Calculated properties

compound  space group  method  Hill shear modulus [GPa]  polycrystalline Young's modulus (Hill) [GPa]  elastic stiffness c11 [GPa]  elastic stiffness c12 [GPa]  elastic stiffness c13 [GPa]  elastic stiffness c33 [GPa]
ordered BaS0.25Se0.75  R-3m, rhombohedral  SevenNet-l3i5 (machine-learned potential)  17.64  45.26  57.20  21.97  25.61  52.50